Calculated properties

Within GAM, HgZn2S3 (space group Cm) is found to have a calculated widest DOS gap near the Fermi level E_F of 1.237 eV and a calculated energy gap between occupied and unoccupied states of 1.237 eV.
YScPd2 (space group Fm-3m) was studied in DFT (PBEsol), where its average volume per atom equals 19 Å³/atom.
YGa3 (space group R-3m) was studied in r2SCAN meta-GGA, where its density of states N(E) averaged over approximately E_F ± 0.4 eV equals 0.289 states/eV per atom.
NbNi2 (space group Cmcm) was studied in optB86b-vdW, where its density of states N(E) averaged over approximately E_F ± 0.2 eV equals 0.745 states/eV per atom.
A neutral O-site vacancy (site 1 of 5) in CoBiAsO5 (space group P-1) (32-atom cell, from the pure elements) was studied in r2SCAN meta-GGA, where its ΔE_f equals 2.7 eV.
Within BEEF-vdW, Ge-site In (site 1 of 3) in Ca2Pt3AuGe4 (space group C222) (1 in 12) is found to have a density of states N(E) averaged over approximately E_F ± 0.4 eV of 0.439 states/eV per atom.
Within r2SCAN meta-GGA, FeRh3Al2 (space group P4/mmm) is found to have a magnetization M of 0.7 Bohr magnetons per atom.
Within DFT (PBEsol), fergusonite GdNbO4 (remark: doubtful) is found to have an average electron effective mass of 3.00 m0.
A (110)-oriented surface of CoNi2Sn4 (space group C2/m) (7.6 Å film) was studied in HSEsol+SOC, where its calculated bandgap equals 0.0 eV.
Within r2SCAN meta-GGA, Al-site Au in beta1-Cu3Al (space group Fm-3m) (1 in 8) is found to have a density of states N(E) averaged over approximately E_F ± 0.4 eV of 0.259 states/eV per atom.
Within HISS, Ga5Al3N6P2 (space group Cm) is found to have a density of states N(E) averaged over approximately E_F ± 0.4 eV of 0.001 states/eV per atom.
Within r2SCAN+SOC, a neutral Mg vacancy in MgZr4InC2 (space group P-6m2) (32-atom cell, from the pure elements) (remark: doubtful: it includes the strain energy of another functional's geometry) is found to have a ΔE_f of 1.9 eV.
Within HSE06 hybrid DFT, a neutral Sn-site vacancy in Cu2ZnSnO4 (space group C2/m) (32-atom cell) is found to have a calculated widest DOS gap near the Fermi level E_F of 0.918 eV, a calculated energy gap between occupied and unoccupied states of 0.000 eV, a total spin moment per cell of 4 Bohr magnetons and a maximum site-projected spin moment of 0.478 Bohr magnetons.
Within r2SCAN meta-GGA, a freestanding sheet of Sn3GeSSe7 (space group Cm) (1 layer) is found to have a CBM depth below vacuum of 5.4 eV.
Within r2SCAN meta-GGA, Mg3Pb3P2TeO14 (space group P321) is found to have an a of 8.424 Å and a lattice parameter c of 5.218 Å. Measurements on it find a = 8.401, c = 5.213 Å (trigonal, polycrystal).
Within GW (G₀W₀@r2SCAN), Cu-site Pt in Mg2CuGaS4 (space group I-42m) (1 in 5) is found to have a calculated energy gap between occupied and unoccupied states of 1.508 eV.
A (10-10)-oriented surface of Cu5In (space group P-62m) (7.9 Å film) was studied in HSE06 hybrid DFT (remark: doubtful: it includes the strain energy of another functional's geometry), where its surface formation energy equals 1.4 J/m².
A (010)-oriented surface of NiSbO2 (space group C222_1) (8.4 Å film) was studied in HSE06 hybrid DFT, where its magnetization M equals 0.2 Bohr magnetons per atom.
Within r2SCAN meta-GGA, a neutral As-site vacancy (site 4 of 5) in Ga5Al2As5Sb2 (space group Cm) (42-atom cell) is found to have an average outward displacement of the defect's nearest neighbors of -0.218 Å and a maximum atomic displacement in the host lattice of 0.561 Å.
Within r2SCAN meta-GGA, Rh-site Zn in Ti2Rh (space group I4/mmm) (1 in 9) is found to have an energy of substitution of 1.7 eV.
A (001)-oriented surface of Ti3W (space group Cmcm) (8.8 Å film) was studied in r2SCAN meta-GGA, where its E_vac − E_F equals 4.3 eV.
Within DFT-LDA, a (11-20)-oriented surface of SrMgZn2Ge2 (space group P-3m1) (8.6 Å film) is found to have a density of states N(E) averaged over approximately E_F ± 0.2 eV of 0.139 states/eV per atom.
IrRhCoAl3 (space group P4mm) was studied in PBEsol+DMFT, where its maximum PM-phase persistent d-shell moment equals 0.257 Bohr magnetons, its max. d-shell μ_inst equals 1.351 Bohr magnetons and its quasiparticle mass enhancement 1/Z equals 1.398.
Within r2SCAN meta-GGA, the (110) surface of Sc4TiN5 (space group I4/mmm) (8.8 Å film) is found to have a density of states N(E) averaged over approximately E_F ± 0.2 eV of 0.149 states/eV per atom.
A (100)-oriented surface of Au4Cu (space group I4/m) (9.6 Å film) was studied in EAM (force field), where its surface formation energy equals 1.7 J/m². Experimentally, Cu0.2Au0.8 (alloy) has a mean surface energy of 1.14 J/m² (1123 K).
Within r2SCAN+rVV10, a neutral Ta vacancy (site 3 of 3) in Ta5Cr (space group Cmmm) (24-atom cell) is found to have a density of states N(E) averaged over approximately E_F ± 0.4 eV of 1.108 states/eV per atom.
Within DFT (PBEsol), W-site Au in WP2 (space group Cmc2_1) (1 in 12) is found to have an energy of substitution of 3.5 eV.
Within PBEsol+D3(BJ), a neutral Al-site vacancy (site 1 of 7) in Al7P5As2 (space group Cm) (42-atom cell) (remark: doubtful: the moment doesn't fit the electron count, so bands are partly filled on this k-mesh) is found to have a total spin moment per cell of 2.306 Bohr magnetons and a maximum site-projected spin moment of 0.199 Bohr magnetons.
Within PET-OMAD-S (machine-learned potential), a (11-20)-oriented surface of HfTiN2 (space group P6_3/mmc) (7.7 Å film) is found to have a surface formation energy of 2.7 J/m².
Neutral Zr on the Se site (4-fold site) in ScZr4Se8 (space group R-3m) (26-atom cell) was studied in HSE06 hybrid DFT, where its density of states N(E) averaged over approximately E_F ± 0.4 eV equals 0.352 states/eV per atom.
Within r2SCAN meta-GGA, AuAg (space group Pmma) is found to have a density of states N(E) averaged over approximately E_F ± 0.2 eV of 0.261 states/eV per atom and an average band velocity magnitude at E_F of 12.63 10⁵ m/s.
A (001)-oriented surface of CrSbS3 (space group Pnma) (12.5 Å film) was studied in DFT (PBEsol), where its CBM depth below vacuum equals 4.5 eV.